Simulation summary

[DD-r2SCAN] 4H-SiC (P6₃mc, hexagonal), point defect Ag(Si), h configuration on the Si sublattice, M(q = +1) = 2 μ_B, M(q = 0) = 3 μ_B (remark: such values missed their lab check): lattice relaxation energy in charge state +1, starting from the relaxed structure of charge state 0 = 0.20 eV, Huang–Rhys factor in charge state +1, starting from the geometry of charge state 0 = 2.9, 1D effective phonon energy ħΩ, charge +1, +1/0 CCD = 52 meV, lattice relaxation energy in charge state 0, starting from the relaxed structure of charge state +1 = 0.21 eV, Huang–Rhys factor in charge state 0, starting from the geometry of charge state +1 = 3.0, 1D effective phonon energy ħΩ, charge 0, +1/0 CCD = 55 meV